With r²SCAN, we obtain for rhombohedral CaBiF₆ (R-3) (remark: doubtful: the average over energy may be far from the value at the Fermi level itself, and can even change the other way) a D(E) averaged from about 0.4 eV below to about 0.4 eV above EF of 0.341 states/eV per atom.